First-principles data

orthorhombic platinum silicide
functional: DFT-PBEsol
mean density of states in a window of roughly ±0.2 eV centred on E_F: 0.239 states/eV per atom

PtCu (P4/mmm), at 6 GPa
functional: WC
mean density of states in a window of roughly ±0.2 eV centred on E_F: 0.894 states/eV per atom
avg. Fermi velocity v_F: 3.995 10⁵ m/s

NbWS₃Te (P3m1, No. 156), +1.6% equibiaxial strain in (0001), other strain components zero
functional: PBE+D3(BJ)
mean density of states in a window of roughly ±0.2 eV centred on E_F: 0.477 states/eV per atom
E_strained − E_unstrained: 6.857 meV atom⁻¹
mean in-plane stress (negative in compression): 3.583 GPa

face-centered cubic palladium
functional: DFT-r2SCAN
mean density of states in a window of roughly ±0.2 eV centred on E_F: 2.062 states/eV per atom
avg. Fermi velocity v_F: 2.885 10⁵ m/s
G_H: 42.02 GPa
E_VRH: 117.2 GPa
C11: 215.3 GPa
C12: 169.5 GPa
lab value: shear modulus 48 GPa (fcc, 293 K), Young's modulus 124 GPa (298 K), C11 227.1 GPa (single crystal, 300 K), C12 176 GPa (cubic, single crystal)

SrBaRu₂O₆ (I4̄2m, No. 121)
functional: r2SCAN+rVV10
mean density of states in a window of roughly ±0.2 eV centred on E_F: 0.263 states/eV per atom
spin polarization near the Fermi level: -76.17 %
largest atomic spin magnetic moment: 1.151 μB

SnCdSeTe (Pm, No. 6)
functional: rev-vdW-DF2
mean density of states in a window of roughly ±0.2 eV centred on E_F: 0.197 states/eV per atom

FePtNi₃ (I4mm, No. 107), (001) in-plane biaxial strain of -2%
functional: DFT-PBE
mean density of states in a window of roughly ±0.2 eV centred on E_F: 1.245 states/eV per atom
spin polarization near the Fermi level: -64.97 %
largest atomic spin magnetic moment: 2.723 μB
E_strained − E_unstrained: 8.299 meV atom⁻¹
mean in-plane stress (negative in compression): -5.909 GPa

ReSSe, sheet, on the lattice of WSSe
functional: r2SCAN+rVV10
mean density of states in a window of roughly ±0.2 eV centred on E_F: 1.284 states/eV per atom

CuPt-ordered Ga₂AsSb (R3m, No. 160)
functional: DFT-PBE
remark: doubtful
mean density of states in a window of roughly ±0.2 eV centred on E_F: 0.021 states/eV per atom

BaZrTe₃ (P6₃/mmc, No. 194)
functional: PW91
mean density of states in a window of roughly ±0.2 eV centred on E_F: 0.395 states/eV per atom

Au₈S (F4̄3m, No. 216)
functional: DFT-r2SCAN
mean density of states in a window of roughly ±0.2 eV centred on E_F: 0.125 states/eV per atom

hexagonal tungsten carbide (P6̄m2, No. 187)
functional: DFT (LDA)
mean density of states in a window of roughly ±0.2 eV centred on E_F: 0.148 states/eV per atom
G_H: 301.5 GPa
E_VRH: 730.8 GPa
C11: 754.3 GPa
C12: 253.3 GPa
C13: 199.1 GPa
lab value: shear modulus 262 GPa (298 K), Young's modulus 708.04 GPa (hexagonal, 293 K), C11 720 GPa (single crystal), C12 254 GPa (single crystal), C13 267 GPa (single crystal)

Ni₂PdIn₃ (Cmmm, No. 65), (001) in-plane biaxial strain of +2%
functional: DFT-PBEsol
mean density of states in a window of roughly ±0.2 eV centred on E_F: 0.527 states/eV per atom
E_strained − E_unstrained: 10.45 meV atom⁻¹
mean in-plane stress (negative in compression): 4.373 GPa

tin antimonide (SnSb) (P4/mmm, No. 123), +0.75% [110] uniaxial strain
functional: WC
mean density of states in a window of roughly ±0.2 eV centred on E_F: 0.543 states/eV per atom
E_strained − E_unstrained: 0.146 meV atom⁻¹
uniaxial stress (tension positive): 0.121 GPa

CoNiGeSi (P4mm, No. 99), in the PtNiGeSi lattice
functional: rSCAN
mean density of states in a window of roughly ±0.2 eV centred on E_F: 0.430 states/eV per atom
avg. Fermi velocity v_F: 2.912 10⁵ m/s
largest atomic spin magnetic moment: 1.093 μB

HfZr (P6̄m2, No. 187), external pressure of 4.5 GPa
functional: DFT (LDA)
mean density of states in a window of roughly ±0.2 eV centred on E_F: 0.931 states/eV per atom

Hg₂Ge (I4₁/amd, No. 141)
functional: DFT-PBE
mean density of states in a window of roughly ±0.2 eV centred on E_F: 0.450 states/eV per atom

Cd₃SnS₂Te₂ (P4/mmm, No. 123)
functional: r2SCAN+SOC
mean density of states in a window of roughly ±0.2 eV centred on E_F: 0.137 states/eV per atom

PdLi₃ (Pm3̄m, No. 221)
functional: DFT-PBEsol
mean density of states in a window of roughly ±0.2 eV centred on E_F: 0.327 states/eV per atom

ZrTaC₂ (P4/mmm, No. 123)
functional: DFT-r2SCAN
mean density of states in a window of roughly ±0.2 eV centred on E_F: 0.269 states/eV per atom
avg. Fermi velocity v_F: 7.950 10⁵ m/s

B2 CoFe (Pm3̄m, No. 221)
functional: DFT-PBEsol
remark: doubtful
mean density of states in a window of roughly ±0.2 eV centred on E_F: 0.752 states/eV per atom

ZrTi₂N₃ (P3̄m1, No. 164), +0.75% [0001] uniaxial strain
functional: DFT-PBE
mean density of states in a window of roughly ±0.2 eV centred on E_F: 0.378 states/eV per atom
E_strained − E_unstrained: 0.608 meV atom⁻¹
uniaxial stress (tension positive): 2.517 GPa

SiSn (R3̄m, No. 166)
functional: DFT (LDA)
mean density of states in a window of roughly ±0.2 eV centred on E_F: 0.233 states/eV per atom

BaCaAl₈ (Cmmm, No. 65)
functional: DFT-r2SCAN
mean density of states in a window of roughly ±0.2 eV centred on E_F: 0.234 states/eV per atom